Calculated properties

At the r²SCAN+SOC level, HfPbS4Sr (Cmmm, #65) shows a calculated band gap of 1.12 eV. At the DFT-HSE06 level, Cu2Rh5 (Immm, #71) shows a calculated band gap of 0.00 eV. At the DFT-HSE06 level, the (110) surface of RbKNaSb (F-43m) (14.4 Å film) shows a calculated band gap of 0.82 eV. At the DFT-HSE06 level, Ga2YZn2 (P4/nmm, #129) shows a calculated band gap of 0.00 eV. At the HSEsol level, MgSSe2Zn2 (11-20) (P3m1, #156) (8.0 Å film) shows a calculated band gap of 3.22 eV. At the r²SCAN+rVV10 level, the (100) facet of NiTa2O6 (nickel tantalate) (P42/mnm, #136) (4.7 Å film) shows a calculated band gap of 2.31 eV. At the DFT-HSE06 level, CdHg2Te3 (I-4m2, #119) shows a calculated band gap of 0.36 eV. At the DFT-HSE06 level, the (111) facet of K2IrBr6 (potassium hexabromoiridate(IV)) (Fm-3m, #225) (11.7 Å film) shows a calculated band gap of 0.00 eV.